Calculated properties

| Compound | Symmetry | Theory | Result |
|---|---|---|---|
| GaNb2Hf | No. 63 | r2SCAN | mean Bader basin volume (Hf) 16.5 Å³; mean Bader basin volume (Nb) 17.7 Å³; mean Bader basin volume (Ga) 21.6 Å³ |
| Au2Rh2Y5 | No. 64 | r2SCAN | mean Bader basin volume (Y) 16.4 Å³; mean Bader basin volume (Rh) 29.9 Å³; mean Bader basin volume (Au) 35.8 Å³ |
| C38H34N6O2 | P-1 | r2SCAN+rVV10 | mean Bader basin volume (C) 10.3 Å³; mean Bader basin volume (H) 6.2 Å³; mean Bader basin volume (O) 16.3 Å³; mean Bader basin volume (N) 18.9 Å³ |
| AuIrBa2Ge | No. 129 | r2SCAN | mean Bader basin volume (Ba) 31.4 Å³; mean Bader basin volume (Ir) 22.6 Å³; mean Bader basin volume (Au) 44.7 Å³; mean Bader basin volume (Ge) 25.5 Å³ |
| Ni2GaSe3 | Cc | r2SCAN | mean Bader basin volume (Ni) 14.4 Å³; mean Bader basin volume (Ga) 14.8 Å³; mean Bader basin volume (Se) 27.1 Å³ |
| Sn4Au4Y3 | No. 71 | r2SCAN | mean Bader basin volume (Y) 17.1 Å³; mean Bader basin volume (Au) 25.0 Å³; mean Bader basin volume (Sn) 25.6 Å³ |
| Au2Ag2Ca5 | No. 64 | r2SCAN | mean Bader basin volume (Ca) 15.7 Å³; mean Bader basin volume (Ag) 44.0 Å³; mean Bader basin volume (Au) 39.4 Å³ |
| La2Pd4AgSb3 | P-4m2 | r2SCAN | mean Bader basin volume (La) 23.3 Å³; mean Bader basin volume (Pd) 21.0 Å³; mean Bader basin volume (Ag) 19.7 Å³; mean Bader basin volume (Sb) 24.4 Å³ |
| SnMgRb2Cl6 | No. 225 | r2SCAN+rVV10 | mean Bader basin volume (Rb) 30.6 Å³; mean Bader basin volume (Mg) 5.4 Å³; mean Bader basin volume (Sn) 20.4 Å³; mean Bader basin volume (Cl) 33.5 Å³ |
| Sr3IrN3 | P63/m | r2SCAN | mean Bader basin volume (Sr) 19.5 Å³; mean Bader basin volume (Ir) 22.6 Å³; mean Bader basin volume (N) 17.7 Å³ |
| Zn2Pt2YSr | No. 164 | r2SCAN | mean Bader basin volume (Sr) 19.8 Å³; mean Bader basin volume (Y) 14.7 Å³; mean Bader basin volume (Pt) 30.5 Å³; mean Bader basin volume (Zn) 17.7 Å³ |
| PaAuI6 | No. 2 | r2SCAN+rVV10 | mean Bader basin volume (Au) 27.9 Å³; mean Bader basin volume (Pa) 20.7 Å³; mean Bader basin volume (I) 46.4 Å³ |
| CsFeInF6 | C2 | r2SCAN+U | mean Bader basin volume (Cs) 37.6 Å³; mean Bader basin volume (Fe) 10.0 Å³; mean Bader basin volume (In) 11.5 Å³; mean Bader basin volume (F) 16.9 Å³ |
| TiLiNaN2 | No. 12 | r2SCAN | mean Bader basin volume (Na) 9.7 Å³; mean Bader basin volume (Li) 2.8 Å³; mean Bader basin volume (Ti) 9.4 Å³; mean Bader basin volume (N) 20.7 Å³ |
| PuCrIn2O8 | No. 65 | r2SCAN+U | mean Bader basin volume (In) 11.4 Å³; mean Bader basin volume (Cr) 7.1 Å³; mean Bader basin volume (Pu) 14.2 Å³; mean Bader basin volume (O) 13.0 Å³ |
| TiU3Rb3S8 | No. 166 | r2SCAN+rVV10 | mean Bader basin volume (Rb) 27.9 Å³; mean Bader basin volume (U) 20.5 Å³; mean Bader basin volume (Ti) 11.1 Å³; mean Bader basin volume (S) 31.6 Å³ |
| L12 Ru3Nb | - | r2SCAN | mean Bader basin volume (Nb) 11.9 Å³; mean Bader basin volume (Ru) 15.4 Å³ |
| Y4Mo2Si3C3 | C2/c | r2SCAN | mean Bader basin volume (Y) 14.6 Å³; mean Bader basin volume (Mo) 14.9 Å³; mean Bader basin volume (Si) 23.3 Å³; mean Bader basin volume (C) 14.3 Å³ |
| Co2NbB4 | No. 71 | r2SCAN | mean Bader basin volume (Nb) 10.4 Å³; mean Bader basin volume (Co) 9.4 Å³; mean Bader basin volume (B) 7.4 Å³ |
| Sn(SCN)F | Pnma | r2SCAN+rVV10 | mean Bader basin volume (Sn) 23.1 Å³; mean Bader basin volume (C) 11.4 Å³; mean Bader basin volume (N) 19.6 Å³; mean Bader basin volume (S) 27.7 Å³; mean Bader basin volume (F) 13.6 Å³ |
| Ir6La4O19 | No. 197 | r2SCAN | mean Bader basin volume (La) 18.6 Å³; mean Bader basin volume (Ir) 11.3 Å³; mean Bader basin volume (O) 12.1 Å³ |
| Tl3Y(PO4)2 | P-3m1 | r2SCAN | mean Bader basin volume (Tl) 27.6 Å³; mean Bader basin volume (Y) 12.3 Å³; mean Bader basin volume (P) 2.7 Å³; mean Bader basin volume (O) 15.7 Å³ |
| Mn2NiSe4 | No. 12 | r2SCAN | mean Bader basin volume (Ni) 11.3 Å³; mean Bader basin volume (Mn) 11.0 Å³; mean Bader basin volume (Se) 25.0 Å³ |
| Nb5Zr | No. 65 | r2SCAN | mean Bader basin volume (Zr) 16.1 Å³; mean Bader basin volume (Nb) 19.3 Å³ |
| Al3IrNb12 | No. 47 | r2SCAN | mean Bader basin volume (Nb) 17.2 Å³; mean Bader basin volume (Ir) 23.3 Å³; mean Bader basin volume (Al) 15.5 Å³ |
| V3Mn2Al2 | R-3m | r2SCAN | mean Bader basin volume (V) 12.8 Å³; mean Bader basin volume (Mn) 16.3 Å³; mean Bader basin volume (Al) 12.2 Å³ |
| Pd3NiZr2HfAs4 | No. 6 | r2SCAN | mean Bader basin volume (Hf) 13.7 Å³; mean Bader basin volume (Zr) 14.0 Å³; mean Bader basin volume (Ni) 13.2 Å³; mean Bader basin volume (Pd) 18.4 Å³; mean Bader basin volume (As) 21.1 Å³ |
| Bi2MgPdO6 | P21/c | r2SCAN | mean Bader basin volume (Bi) 17.1 Å³; mean Bader basin volume (Mg) 4.7 Å³; mean Bader basin volume (Pd) 10.7 Å³; mean Bader basin volume (O) 12.4 Å³ |
| NpLaBa2O6 | No. 14 | r2SCAN+U | mean Bader basin volume (Ba) 24.4 Å³; mean Bader basin volume (La) 18.3 Å³; mean Bader basin volume (Np) 14.9 Å³; mean Bader basin volume (O) 15.5 Å³ |
| Y2Cu2Ag | P4/mbm | r2SCAN | mean Bader basin volume (Y) 16.2 Å³; mean Bader basin volume (Cu) 21.1 Å³; mean Bader basin volume (Ag) 27.2 Å³ |
| InPtLa | No. 189 | r2SCAN | mean Bader basin volume (La) 21.8 Å³; mean Bader basin volume (Pt) 27.8 Å³; mean Bader basin volume (In) 22.4 Å³ |
| C10H9ClN2O6 | No. 2 | r2SCAN+rVV10 | mean Bader basin volume (C) 8.8 Å³; mean Bader basin volume (H) 6.3 Å³; mean Bader basin volume (O) 16.3 Å³; mean Bader basin volume (N) 6.8 Å³; mean Bader basin volume (Cl) 28.6 Å³ |